| compound | case | functional | mean bond length from Mo to the ligand's phenolic O [Å] | average bond distance between Mo and the carboxyl O of the ligand [angstrom] | ⟨r(Mo–O_oxo)⟩ [angstrom] | average Mo–O distance to the hydroxo ligands [angstrom] | Mo–water bond distance (avg.) [angstrom] | hydrogen-bond number NHB (donor: solute, acceptor: outer waters) |
|---|---|---|---|---|---|---|---|---|
| uncharged aqueous species [MoO2(C7H5O3)(OH)(H2O)] | octahedral, singlet, ligand bound by 1 carboxyl O and 1 phenolic O, protonated at carboxyl O; ligand, in any protonation state: salicylate | B3LYP-D4/C-PCM with 12 explicit outer waters | 1.967 | 2.256 | 1.711 | 1.917 | 2.332 | 4 |